{"formula": "h-BN", "case": "Be_B–C_B pair, at the measured lattice, charge -1, spin 1/2, about Cs symmetry, nucleus: B with 3 N at 1.40 to 1.48 Å, 2.54 Å from the atom with the most spin", "xc": "HSE06", "remark": "in a test radical the isotropic part was over 25% off the all-electron value", "boron-11 hyperfine tensor eigenvalue closest to zero [MHz]": -0.08, "intermediate-magnitude principal value of A(¹¹B) [MHz]": 1.77, "largest-magnitude principal value of A(¹¹B) [MHz]": 7.59, "core-polarization contribution to the ¹¹B isotropic hyperfine coupling constant [MHz]": -3.88}
{"formula": "cubic diamond (C)", "case": "B_C–S_C pair, charge 0, spin 1/2, about Cs symmetry, nucleus: B with 3 C at 1.55 to 1.56 Å and 1 S at 1.72 Å, part of the defect, 1.72 Å from the atom with the most spin", "xc": "HSE06", "remark": "in a test radical the isotropic part was over 25% off the all-electron value", "boron-11 hyperfine tensor eigenvalue closest to zero [MHz]": -4.96, "intermediate-magnitude principal value of A(¹¹B) [MHz]": -7.08, "largest-magnitude principal value of A(¹¹B) [MHz]": -8.09, "core-polarization contribution to the ¹¹B isotropic hyperfine coupling constant [MHz]": 1.35}